* SrIn2SnCl6 [R3]: r²SCAN+rVV10 mean electron effective mass 1.70 m_e
* Fe₂PS₃ [Pm]: HSE06 hybrid DFT calculated least direct gap 0.15 eV
* Sr4Pt3Zn [Pmm2]: r2SCAN meta-GGA electrons per atom (filled shells, Pt 5d) 9.5, band centre from the Fermi level (filled shells, Pt 5d) -2.66 eV, electrons per atom (filled shells, Zn 3d) 10, band centre from the Fermi level (filled shells, Zn 3d) -7.51 eV
* Ca₂Ag₆Ga [R-3m]: r2SCAN meta-GGA bulk modulus 70 GPa
* SrCuV₂O₇ [Pnma]: r2SCAN meta-GGA gap slope with pressure 2.1 meV/GPa, calculated gap slope with log volume -0.19 eV, calculated least direct gap slope with log volume -0.66 eV, log moment slope with log volume 0.04, hydrostatic bulk modulus 86.7 GPa
* C₁₀H₁₂CdN₁₀O₁₂ [P-1]: r²SCAN+rVV10 hole mass (at 5° from [111]) 2.0 m_e, hole mass (at 20° from a) 9.4 m_e, hole mass (at 12° from [11−1]) 25 m_e
* MgIn2Te4 [R-3m]: r²SCAN+rVV10 electrons per atom (filled shells, In 5s) 1.1, band centre from the valence band top (filled shells, In 5s) -6.20 eV, electrons per atom (filled shells, In 5p) 1.7, electrons per atom (filled shells, Te 5s) 1.8, band centre from the valence band top (filled shells, Te 5s) -10.86 eV, electrons per atom (filled shells, Te 5p) 4.6
* C₁₇H₁₁BCl₂F₂N₂O₂ [P-1]: r²SCAN+rVV10 distance to the next valence band 0.00 eV